Simulation summary

Crystal & Theory & Remark & Result \\
\hline
amorphous Hf55Ta45 oxide & r²SCAN+rVV10 & a learned potential made the glass; this method failed its lab check; its conductivities tend to be low & κAF(600 K) 0.904 W m⁻¹ K⁻¹ \\
amorphous 48.1In2O3·35.6HfO2·16.3ZrO2 & r²SCAN+rVV10 & a learned potential made the glass; this method failed its lab check; its conductivities tend to be low & κAF(100 K) 0.430 W m⁻¹ K⁻¹; κAF(150 K) 0.578 W m⁻¹ K⁻¹; κAF(200 K) 0.684 W m⁻¹ K⁻¹; κAF(250 K) 0.757 W m⁻¹ K⁻¹; κAF(400 K) 0.870 W m⁻¹ K⁻¹; κAF(500 K) 0.904 W m⁻¹ K⁻¹ \\
a-Si46C47H7 (2.418 g/cc) & r²SCAN+rVV10 & a learned potential made the glass; the glass is under strong stress; this method failed its lab check; its conductivities tend to be low & κAF(600 K) 1.31 W m⁻¹ K⁻¹ \\
a-Si0.72Zr0.21Al0.07O0.405N1.04 & r²SCAN+rVV10 & a learned potential made the glass; this method failed its lab check; its conductivities tend to be low & κAF(100 K) 0.412 W m⁻¹ K⁻¹; κAF(150 K) 0.638 W m⁻¹ K⁻¹; κAF(200 K) 0.811 W m⁻¹ K⁻¹; κAF(250 K) 0.942 W m⁻¹ K⁻¹; κAF(400 K) 1.18 W m⁻¹ K⁻¹; κAF(500 K) 1.26 W m⁻¹ K⁻¹ \\
amorphous 36.1La2O3·63.9TeO2 & r²SCAN+rVV10 & a learned potential made the glass; this method failed its lab check; its conductivities tend to be low & κAF(600 K) 0.591 W m⁻¹ K⁻¹ \\
amorphous 62.9SiO2·14.3La2O3·22.9TiO2 & r²SCAN+rVV10 & a learned potential made the glass; this method failed its lab check; its conductivities tend to be low & κAF(600 K) 0.831 W m⁻¹ K⁻¹ \\
a-Si48Te23Se29 & r²SCAN+rVV10 & a learned potential made the glass; this method failed its lab check; its conductivities tend to be low & κAF(600 K) 0.167 W m⁻¹ K⁻¹ \\
a-Ge5Te45Se50 & r²SCAN+rVV10 & a learned potential made the glass; this method failed its lab check; its conductivities tend to be low & κAF(100 K) 0.126 W m⁻¹ K⁻¹; κAF(150 K) 0.130 W m⁻¹ K⁻¹; κAF(200 K) 0.132 W m⁻¹ K⁻¹; κAF(250 K) 0.133 W m⁻¹ K⁻¹; κAF(400 K) 0.134 W m⁻¹ K⁻¹; κAF(500 K) 0.134 W m⁻¹ K⁻¹ \\
amorphous C69H13Si11O7 at 2.649 g/cm³ & r²SCAN+rVV10 & a learned potential made the glass; this method failed its lab check; its conductivities tend to be low & κAF(600 K) 1.91 W m⁻¹ K⁻¹ \\
amorphous 84.4TiO2·15.6Bi2O3 & r²SCAN+rVV10 & a learned potential made the glass; this method failed its lab check; its conductivities tend to be low & κAF(100 K) 0.404 W m⁻¹ K⁻¹; κAF(150 K) 0.593 W m⁻¹ K⁻¹; κAF(200 K) 0.733 W m⁻¹ K⁻¹; κAF(250 K) 0.834 W m⁻¹ K⁻¹; κAF(400 K) 0.996 W m⁻¹ K⁻¹; κAF(500 K) 1.05 W m⁻¹ K⁻¹ \\
amorphous Si58Al33Sr9 oxide & r²SCAN+rVV10 & a learned potential made the glass; this method failed its lab check; its conductivities tend to be low & κAF(100 K) 0.440 W m⁻¹ K⁻¹; κAF(150 K) 0.626 W m⁻¹ K⁻¹; κAF(200 K) 0.757 W m⁻¹ K⁻¹; κAF(250 K) 0.852 W m⁻¹ K⁻¹; κAF(400 K) 1.02 W m⁻¹ K⁻¹; κAF(500 K) 1.08 W m⁻¹ K⁻¹ \\
a-Sb40Te60 & r²SCAN+rVV10 & a learned potential made the glass; this method failed its lab check; its conductivities tend to be low & κAF(600 K) 0.165 W m⁻¹ K⁻¹ \\
amorphous 70.7TiO2·20.7PbO·8.7Nb2O5 & r²SCAN+rVV10 & a learned potential made the glass; this method failed its lab check; its conductivities tend to be low & κAF(100 K) 0.401 W m⁻¹ K⁻¹; κAF(150 K) 0.581 W m⁻¹ K⁻¹; κAF(200 K) 0.712 W m⁻¹ K⁻¹; κAF(250 K) 0.806 W m⁻¹ K⁻¹; κAF(400 K) 0.957 W m⁻¹ K⁻¹; κAF(500 K) 1.00 W m⁻¹ K⁻¹ \\
amorphous B49N27Si18C6 at 2.467 g/cm³ & r²SCAN+rVV10 & a learned potential made the glass; this method failed its lab check; its conductivities tend to be low & κAF(100 K) 0.432 W m⁻¹ K⁻¹; κAF(150 K) 0.704 W m⁻¹ K⁻¹; κAF(200 K) 0.919 W m⁻¹ K⁻¹; κAF(250 K) 1.08 W m⁻¹ K⁻¹; κAF(400 K) 1.36 W m⁻¹ K⁻¹; κAF(500 K) 1.45 W m⁻¹ K⁻¹ \\
amorphous 89.5SiO2·6.6Al2O3·3.9B2O3 & r²SCAN+rVV10 & a learned potential made the glass; the cells have voids; this method failed its lab check; its conductivities tend to be low & κAF(600 K) 1.08 W m⁻¹ K⁻¹ \\
amorphous Ge8Se52Te40 & r²SCAN+rVV10 & a learned potential made the glass; this method failed its lab check; its conductivities tend to be low & κAF(600 K) 0.134 W m⁻¹ K⁻¹ \\
a-Hf0.82Al0.18O1.535N0.25 & r²SCAN+rVV10 & a learned potential made the glass; this method failed its lab check; its conductivities tend to be low & κAF(600 K) 0.969 W m⁻¹ K⁻¹ \\
a-Ga20Ge25As6Se49 & r²SCAN+rVV10 & a learned potential made the glass; this method failed its lab check; its conductivities tend to be low & κAF(600 K) 0.226 W m⁻¹ K⁻¹ \\
a-B54N46 (2.151 g/cc) & r²SCAN+rVV10 & a learned potential made the glass; this method failed its lab check; its conductivities tend to be low & κAF(100 K) 0.411 W m⁻¹ K⁻¹; κAF(150 K) 0.698 W m⁻¹ K⁻¹; κAF(200 K) 0.980 W m⁻¹ K⁻¹; κAF(250 K) 1.24 W m⁻¹ K⁻¹; κAF(400 K) 1.79 W m⁻¹ K⁻¹; κAF(500 K) 2.03 W m⁻¹ K⁻¹ \\
amorphous 45.7La2O3·45HfO2·9.3Al2O3 & r²SCAN+rVV10 & a learned potential made the glass; this method failed its lab check; its conductivities tend to be low & κAF(600 K) 0.836 W m⁻¹ K⁻¹ \\
amorphous 87.2GeO2·10.3SiO2·2.6La2O3 & r²SCAN+rVV10 & a learned potential made the glass; this method failed its lab check; its conductivities tend to be low & κAF(100 K) 0.380 W m⁻¹ K⁻¹; κAF(150 K) 0.478 W m⁻¹ K⁻¹; κAF(200 K) 0.536 W m⁻¹ K⁻¹; κAF(250 K) 0.576 W m⁻¹ K⁻¹; κAF(400 K) 0.641 W m⁻¹ K⁻¹; κAF(500 K) 0.663 W m⁻¹ K⁻¹ \\
amorphous 44.3SiO2·42HfO2·13.6Al2O3 & r²SCAN+rVV10 & a learned potential made the glass; this method failed its lab check; its conductivities tend to be low & κAF(600 K) 0.825 W m⁻¹ K⁻¹ \\
amorphous 72HfO2·22Al2O3·6.1ZrO2 & r²SCAN+rVV10 & a learned potential made the glass; this method failed its lab check; its conductivities tend to be low & κAF(600 K) 1.05 W m⁻¹ K⁻¹ \\
amorphous C80H20 at 2.340 g/cm³ & r²SCAN+rVV10 & a learned potential made the glass; this method failed its lab check; its conductivities tend to be low & κAF(600 K) 2.38 W m⁻¹ K⁻¹ \\
amorphous 48.1In2O3·32.6GeO2·19.3HfO2 & r²SCAN+rVV10 & a learned potential made the glass; this method failed its lab check; its conductivities tend to be low & κAF(100 K) 0.424 W m⁻¹ K⁻¹; κAF(150 K) 0.551 W m⁻¹ K⁻¹; κAF(200 K) 0.638 W m⁻¹ K⁻¹; κAF(250 K) 0.698 W m⁻¹ K⁻¹; κAF(400 K) 0.791 W m⁻¹ K⁻¹; κAF(500 K) 0.819 W m⁻¹ K⁻¹ \\
a-Sn15Ge35As15Te35 & r²SCAN+rVV10 & a learned potential made the glass; this method failed its lab check; its conductivities tend to be low & κAF(100 K) 0.166 W m⁻¹ K⁻¹; κAF(150 K) 0.174 W m⁻¹ K⁻¹; κAF(200 K) 0.177 W m⁻¹ K⁻¹; κAF(250 K) 0.179 W m⁻¹ K⁻¹; κAF(400 K) 0.181 W m⁻¹ K⁻¹; κAF(500 K) 0.181 W m⁻¹ K⁻¹ \\
amorphous 61.4SiO2·16.9CaO·15.9TiO2·5.8Al2O3 & r²SCAN+rVV10 & a learned potential made the glass; this method failed its lab check; its conductivities tend to be low & κAF(100 K) 0.445 W m⁻¹ K⁻¹; κAF(150 K) 0.617 W m⁻¹ K⁻¹; κAF(200 K) 0.734 W m⁻¹ K⁻¹; κAF(250 K) 0.817 W m⁻¹ K⁻¹; κAF(400 K) 0.962 W m⁻¹ K⁻¹; κAF(500 K) 1.01 W m⁻¹ K⁻¹ \\
a-Si0.8Mg0.2O0.257N1.029 & r²SCAN+rVV10 & a learned potential made the glass; this method failed its lab check; its conductivities tend to be low & κAF(100 K) 0.496 W m⁻¹ K⁻¹; κAF(150 K) 0.797 W m⁻¹ K⁻¹; κAF(200 K) 1.03 W m⁻¹ K⁻¹; κAF(250 K) 1.20 W m⁻¹ K⁻¹; κAF(400 K) 1.49 W m⁻¹ K⁻¹; κAF(500 K) 1.60 W m⁻¹ K⁻¹ \\
amorphous 33.3Bi2O3·66.7PbO & r²SCAN+rVV10 & a learned potential made the glass; the cells have voids; this method failed its lab check; its conductivities tend to be low & κAF(100 K) 0.202 W m⁻¹ K⁻¹; κAF(150 K) 0.259 W m⁻¹ K⁻¹; κAF(200 K) 0.299 W m⁻¹ K⁻¹; κAF(250 K) 0.327 W m⁻¹ K⁻¹; κAF(400 K) 0.367 W m⁻¹ K⁻¹; κAF(500 K) 0.379 W m⁻¹ K⁻¹ \\
amorphous Si86Zr14 oxynitride with 66% N & r²SCAN+rVV10 & a learned potential made the glass; this method failed its lab check; its conductivities tend to be low & κAF(100 K) 0.415 W m⁻¹ K⁻¹; κAF(150 K) 0.648 W m⁻¹ K⁻¹; κAF(200 K) 0.829 W m⁻¹ K⁻¹; κAF(250 K) 0.966 W m⁻¹ K⁻¹; κAF(400 K) 1.21 W m⁻¹ K⁻¹; κAF(500 K) 1.30 W m⁻¹ K⁻¹ \\
amorphous 50.5La2O3·25.7Ta2O5·14.3Al2O3·9.5HfO2 & r²SCAN+rVV10 & a learned potential made the glass; this method failed its lab check; its conductivities tend to be low & κAF(600 K) 0.798 W m⁻¹ K⁻¹ \\
amorphous 66.7Al2O3·23.8B2O3·9.5ZrO2 & r²SCAN+rVV10 & a learned potential made the glass; this method failed its lab check; its conductivities tend to be low & κAF(100 K) 0.477 W m⁻¹ K⁻¹; κAF(150 K) 0.738 W m⁻¹ K⁻¹; κAF(200 K) 0.937 W m⁻¹ K⁻¹; κAF(250 K) 1.08 W m⁻¹ K⁻¹; κAF(400 K) 1.33 W m⁻¹ K⁻¹; κAF(500 K) 1.41 W m⁻¹ K⁻¹ \\